Computed values

When an O atom (bonded to 4 Zn; 3.58 Å from the defect) at an O vacancy (charge +2; the missing O was bonded to 1 In and 2 Zn; nearest metals Zn at 1.9 Å, Zn at 2.2 Å, Zn at 2.6 Å, In at 3.0 Å and In at 3.4 Å) in amorphous InGaZnO_x (In/Ga/Zn molar ratio 1/1/4) is calculated with LAK on r²SCAN geometries (remark: such values missed their lab check; a learned potential made the glass), the ¹⁷O quadrupole coupling constant (C_Q) is -1.43 MHz. When vacancy-assisted Ta migration in RuTi (space group Pm-3m) (substitutional on the Ti site, paired with V_Ti) is calculated with r2SCAN meta-GGA (remark: not checked against measurements), the Eb(solute–vacancy), with Eb > 0 for attraction is 0.22 eV. We ran r²SCAN+rVV10 on one Re atom on free-standing monolayer 1H-MoS2 with O substituting both S atoms of one column (in its most strongly bound position) and found that its M_tot is 1 μB. We ran PBEsol ΔSCF on HSE06 geometries on an O atom (bonded to 2 Ga at 1.83 to 2.12 Å and 2 Zn at 2.00 to 2.03 Å; 1.8 Å from the defect's centre; 3.8 Å into the amorphous InGaZnO4 from the interface) at an O vacancy (charge +2; 3.9 Å into the amorphous InGaZnO4 from the interface) in a stack of all-amorphous Al2O3-on-InGaZnO4 stack (remark: atoms' shifts narrowly missed their lab check; one small model of the interface; includes a wider rearrangement of the stack; an unsure alignment) and found that its O 1s BE shift (reference: mean peak position inside the amorphous InGaZnO4, defect absent) is 0.40 eV, its initial-state part of ΔEB(O 1s) w.r.t. the mean EB of interior sites in amorphous InGaZnO4 with the defect absent is 0.22 eV and its final-state contribution to the O 1s core-level shift relative to the mean line inside defect-free amorphous InGaZnO4 is 0.18 eV. We ran PBEsol on HSE06 geometries on the vacancy-O pair (v_{B}–O_{N}) in h-BN (space group P6_3/mmc) (at the measured lattice, charge 0, spin 1, about C2v symmetry, nucleus: O with 2 B at 1.38 Å, part of the defect, 2.76 Å from the atom with the most spin) and found that its isotropic hyperfine parameter a for ¹⁷O is -22.6 MHz, its A_dip(¹⁷O) (A∥ = A_iso + 2A_dip) is -5.23 MHz, its e²qQ/h for ¹⁷O is -4.60 MHz and its net unpaired spin inside the atomic Voronoi polyhedron is 0.067 electrons. When interstitial P (P_{i}) in Co (space group P6_3/mmc) (ferromagnetic, energetically preferred site, P with 8 Co neighbors) is calculated with RPBE (remark: rough, from a coarse k-mesh), the V_rel is 17.8 Å^3. We ran HISS on Cl_O in amorphous In-Ga-Zn-O (In:Ga:Zn = 5:1:3) (O site, original bond lengths Zn–O 1.99 Å, In–O 2.08 Å, Zn–O 2.12 Å, In–O 2.19 Å) (remark: a learned potential made the glass; not checked against measurements; one site in one model; one of its charges may have a lower form; may include the glass's own relaxation; includes a lasting rearrangement of the glass) and found that its (+1/-1) CTL below the CBM is -1.07 eV. We ran HSE06 on r²SCAN geometries on a Zn atom (bonded to 4 O at 1.94 to 2.06 Å) in amorphous oxide of In and Zn in the atomic ratio 1:2 (sample 6, generated by quenching, no defect introduced) (remark: such values missed their lab check; a learned potential made the glass) and found that its ⁶⁷Zn quadrupolar coupling constant C_Q is -25.5 MHz. When an In atom (neighbours O at 2.06, 2.08, 2.09, 2.16 and 2.19 Å; nearest metal In at 3.13 Å; 2.45 Å from the defect) at an O vacancy (charge +2; the missing O was bonded to 3 In; nearest metals In at 2.4 Å, In at 2.6 Å, In at 2.8 Å, In at 2.8 Å and Ga at 2.9 Å) in amorphous In-Ga oxide (In:Ga = 3:1) is calculated with HSE06 on r²SCAN geometries (remark: such values missed their lab check, which had only other elements; a learned potential made the glass), the ¹¹⁵In NMR quadrupolar coupling parameter C_Q is 237 MHz and the EFG asymmetry parameter η is 0.62. We ran r²SCAN ΔSCF on r²SCAN+rVV10 geometries on a surface Zr atom (bonded to 6 O, and to C of the adsorbate; 1.6 Å below the adsorbate-free surface's top heavy atom) beside intact adsorbed Pt(MeCp)Me3 on hydroxylated monoclinic ZrO2(-111), with 4.5 bridging OH per nm² (coverage 0.75 per nm²) (remark: its lab check passed, but had no case like this; less sure for a transition metal in a compound) and found that its binding energy offset of the zirconium 3d5/2 photoemission peak from the substrate's own peak is -0.30 eV, its initial-state component of the Zr 3d5/2 binding energy shift with respect to the substrate line is -0.29 eV and its final-state contribution to the Zr 3d5/2 core-level shift relative to the substrate peak is -0.01 eV. When an O atom (bonded to 1 In, 1 Ga and 1 Zn; 3.67 Å from the defect) at interstitial H (charge +1; as a hydroxyl; nearest metals In at 2.6 Å, Zn at 2.7 Å, In at 2.7 Å, Ga at 2.7 Å and In at 3.0 Å) in amorphous In-Ga-Zn oxide (In:Ga:Zn = 2:1:2) is calculated with r2SCAN meta-GGA (remark: not checked against measurements; a learned potential made the glass; without the cell's charged background, about 0.2 eV higher per unit of positive charge; with the core hole its sign may differ), the initial-state O 1s core-level binding energy shift relative to the O average in the defect-free film is -0.23 eV and the ΔEB(O 1s, initial state) with respect to the same site in the defect-free cell is 0.04 eV. We ran HSE06+D3(BJ) on a Se vacancy with added 2 F near the interface of amorphous Al2O3 on monolayer WSe2 (1.6 Å from interface 1 in monolayer WSe2) (remark: one site in one model; shallow levels aren't counted; the passivant doesn't stay bonded at the defect; includes a wider rearrangement of the stack) and found that its energetically favored charge state with EF at the top of the valence band of monolayer WSe2 is 0.00 e and its stable charge state with the Fermi level at the conduction band minimum of monolayer WSe2 is -3 e. We ran PBEsol ΔSCF on r²SCAN+rVV10 geometries on a surface Ti atom (bonded to 5 N, and to Cl of the adsorbate; 0.1 Å below the adsorbate-free surface's top heavy atom; one of 5 alike) beside the adsorbed product of the step SiCl3* → SiCl2* + Cl* (earlier: Si2Cl6 dissociates at its bond to SiCl3; SiCl3 = trichlorosilyl) on clean TiN(100) (adsorbate coverage of 0.86 per nm²) (remark: its lab check passed, but had no case like this; the program warned about the relaxation's electronic state; its calibration, in a metal, may not carry over; the product may have lower forms) and found that its Ti 2p3/2 core-level binding energy relative to EF (calibrated against one experimental peak) is 454.88 eV. When the Al-Cl complex (substitutional Al and off-center substitutional Cl on two Ru sites) in Ru (space group P6$_{3}$/mmc, No. 194) (separated by 3.68 Å, their lattice sites by 4.27 Å, 3 host atoms adjacent to both, 3 Ru around Cl, 96-site supercell) is calculated with r2SCAN meta-GGA (remark: this method missed its lab check on indium's pairs in Cu and Ag; may include binding to the vacancy beside Cl; the interaction reaches far, so further shells and periodic images may matter), the binding energy (positive for attraction) is -0.080 eV. We ran r2SCAN meta-GGA on an O atom (bonded to 2 In and 2 Zn; 3.25 Å from the defect) at interstitial H (charge -1; as a hydroxyl; nearest metals In at 2.5 Å, In at 2.5 Å, In at 2.7 Å, Zn at 2.8 Å and In at 2.9 Å) in amorphous oxide of In and Zn in the atomic ratio 1:1 (remark: not checked against measurements; a learned potential made the glass; it may ionize in a larger cell; metals trap two of the electrons, and in HSE06 such forms are almost never as stable as charge +1; without the cell's charged background, about 0.2 eV higher per unit of positive charge; with the core hole its sign may differ) and found that its initial-state O 1s core-level binding energy shift relative to the O average in the defect-free film is 0.35 eV and its ΔEB(O 1s, initial state) with respect to the same site in the defect-free cell is 0.07 eV. We ran r²SCAN on r²SCAN+rVV10 geometries on 2H-phase MoS2 (P63/mmc) with 6.25% substitution of F for S (dopant density 2.3×10²¹ cm⁻³) (bulk van der Waals crystal, ordered neutral dopants, lattice fixed at undoped-host r2SCAN+rVV10 values, m (Cs) site, without spin-orbit coupling) (remark: not checked against measurements; another form is close in energy, and other methods may prefer it) and found that its energy of the K conduction-band valley above the conduction-band minimum (undoped host) is 0.065 eV and its doping-induced change in the energy of the K electron valley above the conduction band edge is -0.037 eV. We ran PBEsol on HSE06 geometries on the Si-C pair (Si_{Al}–C_{O}) in alpha-Al2O3 (+1 charge state, S = 1, near-C1 symmetry) (remark: such values missed their lab check; not corrected for spin contamination; values under 150 MHz may be the supercell's) and found that its ZFS parameter D (spin-spin only) is 18550 MHz and its magnitude of the zero-field splitting parameter E (spin-spin contribution only) is 137 MHz. When a single Ta adatom at a close-packed step of Ir(100) is calculated with DFT (PBEsol) (remark: the same calculation in r2SCAN+rVV10 missed its lab check on metal adatoms), the adsorption energy at the step foot, relative to the free atom (negative = bound) is -10.460 eV. We ran r²SCAN+rVV10 on the reaction Ge-Se + NH3 → Ge-NH2 + H-Se of one molecule with one Ge-Se bond in a-GeSe2 (single typical site, bond length 2.38 Å, target Ge coordination: 4 Se, leaving Se coordination: 2 Ge, bond angle at Se: 80°, molecule alongside but not yet reacted) (remark: a learned potential made the glass) and found that its net atomic charge on the attacked Ge (Bader) is 1.02 e, its atoms-in-molecules (AIM) net charge of the leaving selenium is -0.51 e, its Bader charge q of the N from the incoming molecule is -1.19 e and its Bader charge on the transferred H atom is 0.40 e. We ran transition-state theory with Eckart tunneling on PBE0-D3(BJ)//ωB97X-D3(BJ) on the gas-phase abstraction by CF3 from Al(CH3CH(CH3)O)(CH3)2, giving Al(CH3CH(CH2)O)(CH3)2 + CHF3 and found that its log10 of the high-pressure-limit rate constant (cm³ molecule⁻¹ s⁻¹) at 100 °C is -17.7, its log10 of the high-pressure-limit rate constant (cm³ molecule⁻¹ s⁻¹) at 200 °C is -17.2, its log10 of the high-pressure-limit rate constant (cm³ molecule⁻¹ s⁻¹) at 300 °C is -16.9 and its log10 of the high-pressure-limit rate constant (cm³ molecule⁻¹ s⁻¹) at 400 °C is -16.6. We ran r²SCAN on r²SCAN+rVV10 geometries on a surface O atom (bonded to 2 Ti, and to Al of the adsorbate; level with the adsorbate-free surface's top heavy atom) beside intact adsorbed AlMe2(OiPr) on clean anatase-TiO2(101) slab (adsorbate coverage of 0.86 per nm²) and found that its Bader atomic charge q(O) in the electronic ground state is -1.31 e and its atoms-in-molecules (AIM) charge on O with the core vacancy present and its charge counted is -0.82 e. We ran r2SCAN meta-GGA on an H atom (neighbours Ga at 1.57 Å (which has 3 O), Zn at 1.95 Å (4 O); nearest O at 2.36 and 2.57 Å) at an O vacancy with one H 3.3 Å away (charge 0; as H on metal; the missing O was bonded to 1 Ga and 3 Zn; the metals nearest to the vacant site are Ga at 1.7 Å, In at 1.9 Å, Zn at 2.2 Å, Ga at 3.3 Å and In at 3.8 Å) in amorphous InGaZnO_x (In/Ga/Zn molar ratio 3/2/1) (remark: a learned potential made the glass; this form is never the stable one in HSE06) and found that its atomic s spin population ρs in the PAW sphere is 0.002 electrons. When a Ge atom (bonded to 1 Si at 2.43 Å and 2 Ge at 2.46 to 2.61 Å; 2.0 Å from the defect's centre; 4.9 Å into the Si0.5Ge0.5 from the interface) at a Si vacancy (charge -1; spin moment 1 μB; 3.5 Å into the Si0.5Ge0.5 from the interface) in a stack of pseudomorphic Si0.5Ge0.5 on Si(001) is calculated with PBEsol ΔSCF on HSE06 geometries (remark: atoms' shifts narrowly missed their lab check; one small model of the interface), the initial-state contribution to the Ge 2p core-level shift relative to the mean line position inside defect-free Si0.5Ge0.5 is -0.08 eV. We ran HSE06-D3(BJ)//r²SCAN+rVV10 on the reaction O-H* + SiCl4 → O-SiCl3* + HCl (first ligand exchange) on Ge(100)-2×1 covered by OH and H (one each per dimer), same-side OH arrangement along the dimer row (cell cross-section 1.28 nm² parallel to the surface) (remark: r2SCAN+rVV10 missed its lab check on barriers) and found that its transition-state energy relative to the adsorbed state is 0.33 eV, its ΔE‡ measured from the infinitely separated reactants is -0.27 eV, its reverse reaction barrier relative to the adsorbed product state is 0.82 eV and its maximum uphill energy along the full pathway through desorption, from any state to any later one is 0.38 eV.